Q: What does GGA-PBEsol give for Ti4O (space group Pm-3m)?
A: The density of states within about 0.4 eV of the Fermi level is 0.886 states/eV per atom.

Q: What does vdW-DF-cx give for YTiGe (space group P4/nmm)?
A: The density of states within about 0.4 eV of the Fermi level is 1.070 states/eV per atom.

Task: estimate the WC result for CrGa4 (space group Im-3m) (remark: doubtful).
Answer: density of states within about 0.4 eV of the Fermi level 0.210 states/eV per atom

Q: What does HSE06 hybrid DFT give for Lu2HfN3 (space group P-3m1)?
A: The density of states within about 0.4 eV of the Fermi level is 0.145 states/eV per atom.

Q: What does r2SCAN+D3(BJ) give for Nb2TiSnS8 (space group P-1) (under uniaxial strain of +3% in the [001] direction, other dimensions fixed)?
A: The density of states within about 0.4 eV of the Fermi level is 0.412 states/eV per atom, the energy relative to the unstrained cell is 7.237 meV/atom and the uniaxial stress, positive in tension is 3.652 GPa.

Task: estimate the vdW-DF3-opt2 result for ordered Ba0.75Sr0.25Mg (space group Im-3m).
Answer: density of states within about 0.4 eV of the Fermi level 0.957 states/eV per atom and energy of mixing from BaMg and SrMg in the Pmma structure 3.629 meV/atom

Task: estimate the r2SCAN meta-GGA result for W4V2CN5 (space group P3m1).
Answer: density of states within about 0.4 eV of the Fermi level 0.530 states/eV per atom

Task: estimate the mBEEF result for HfZrTi2Nb2N6 (space group Amm2).
Answer: density of states within about 0.4 eV of the Fermi level 0.402 states/eV per atom

Q: What does optB88-vdW give for Ag10InSn (space group C2/m)?
A: The density of states within about 0.4 eV of the Fermi level is 0.277 states/eV per atom.

Q: What does DFT-LDA give for Mg5CdZn4Sn2 (space group I4/mmm) (+0.8% biaxial strain in the (001) plane)?
A: The density of states within about 0.4 eV of the Fermi level is 0.341 states/eV per atom.

Q: What does r2SCAN+rVV10 give for BaAu2AlGe (space group F222)?
A: The density of states within about 0.4 eV of the Fermi level is 0.413 states/eV per atom.

Q: What does SOGGA give for Zr4PtAg (space group P4/mmm)?
A: The density of states within about 0.4 eV of the Fermi level is 0.636 states/eV per atom.

Q: What does r2SCAN meta-GGA give for Sn11C (space group P3m1)?
A: The density of states within about 0.4 eV of the Fermi level is 0.192 states/eV per atom.

Task: estimate the vdW-DF-cx result for SrMnSnSb (space group Cmcm).
Answer: density of states within about 0.4 eV of the Fermi level 0.634 states/eV per atom, spin polarisation near the Fermi level -27.48 % and largest spin moment on one atom 3.752 μB

Q: What does HSE06 hybrid DFT give for Zr3AlC2 MAX phase (space group P63/mmc)?
A: The density of states within about 0.4 eV of the Fermi level is 0.218 states/eV per atom.

Q: What does r2SCAN meta-GGA give for Sc2ZrTiIn2 (space group P-3m1)?
A: The density of states within about 0.4 eV of the Fermi level is 0.595 states/eV per atom, the spin polarisation near the Fermi level is 11.41 %, the highest zone-centre vibration of the computed cell is 236.9 cm⁻¹ and the largest spin moment on one atom is 1.812 μB.

Q: What does optB88-vdW give for Pd2InF8 (space group C2/m) (+0.5% strain applied along the [010] axis)?
A: The density of states within about 0.4 eV of the Fermi level is 0.241 states/eV per atom.

Task: estimate the r2SCAN meta-GGA result for Fe3CoB2 (space group Fmm2).
Answer: density of states within about 0.4 eV of the Fermi level 0.529 states/eV per atom, spin polarisation near the Fermi level -53.63 %, highest zone-centre vibration of the computed cell 581.5 cm⁻¹, largest spin moment on one atom 2.602 μB and energy of mixing from Fe2B and Co2B in the I4/mcm structure -5.580 meV/atom

Q: What does r2SCAN meta-GGA give for TaNb3P3N (space group Cm)?
A: The density of states within about 0.4 eV of the Fermi level is 0.180 states/eV per atom, the highest zone-centre vibration of the computed cell is 452.5 cm⁻¹ and the energy of mixing from TaNb3P4 and TaNb3N4 in the Cm structure is 158.4 meV/atom.

Task: estimate the AM05 result for Sr3Ag2Zn2P4 (space group P-3m1).
Answer: density of states within about 0.4 eV of the Fermi level 0.090 states/eV per atom

Task: estimate the vdW-DF-C09 result for WIn2SbO8 (space group Cmmm).
Answer: density of states within about 0.4 eV of the Fermi level 0.099 states/eV per atom

Task: estimate the GGA-PBEsol result for HfZr3Ru4Sb4 (space group P-43m).
Answer: density of states within about 0.4 eV of the Fermi level 1.079 states/eV per atom, shear modulus (Hill average) 51.12 GPa, Young's modulus (Hill average) 137.9 GPa, highest zone-centre vibration of the computed cell 207.9 cm⁻¹, energy of mixing from HfRuSb and ZrRuSb in the F-43m structure -0.306 meV/atom and Poisson's ratio (Hill average) 0.348

Task: estimate the GGA-PBEsol result for YFe2SiGe (space group I4mm).
Answer: density of states within about 0.4 eV of the Fermi level 0.974 states/eV per atom, highest zone-centre vibration of the computed cell 432.4 cm⁻¹ and energy of mixing from YFe2Ge2 and YFe2Si2 in the I4/mmm structure -2.509 meV/atom

Q: What does r2SCAN+D3(BJ) give for ordered PtSe1.2Te0.8 (space group P3m1) (+0.75% strain applied along the [11-20] axis)?
A: The density of states within about 0.4 eV of the Fermi level is 0.308 states/eV per atom, the energy relative to the unstrained cell is 0.478 meV/atom and the uniaxial stress, positive in tension is 0.924 GPa.